Simulation summary

According to AM05, Ca2Cu6P5 (I4/mmm) has a DOS near EF (about ±0.4 eV) of 0.196 states/eV per atom. At the MACE-MPA-0 (machine-learned potential) level, the neutral Si vacancy in SnGeSi2O8 (Cmmm) (24 atoms per supercell, pure elements as reference) shows a formation energy of 12.94 eV. At the PET-MAD-S 1.6 (machine-learned potential) level, the (10-10) ordered Ga0.5Al0.5 surface (R-3m) (10.1 Å slab) shows a surface energy σ of 0.71 J/m^2. According to PBE, the (0001) Li3Ga2 surface (R-3m) (13.8 Å slab) (remark: doubtful: it includes the strain energy of another functional's geometry) has a surface energy σ of 1.70 J/m^2. At the PBE level, a Sb atom occupying a Nb lattice site in NbC (F-43m) (1 out of 16) shows a cell parameter a of 4.853 Å and an atomic volume change ΔΩ/Ω0 of 0.987 %. At the PBE level, the (010) MgScGe2 surface (Amm2) (6.1 Å slab) shows a theoretical band gap Eg of 0.00 eV. According to PBEsol, YHfNi4 (F-43m) has a heat of formation of -0.43 eV atom⁻¹. According to PBE, a neutral Nb-on-Al antisite defect (next to 8 Al, 1 Nb and 3 Ta) in ordered Ta0.5Nb0.5Al3 (C2/m) (24 atoms/cell) has an average displacement of first-nearest-neighbor atoms away from the defect site of -0.003 Å and a largest displacement magnitude among host-lattice atoms of 0.051 Å.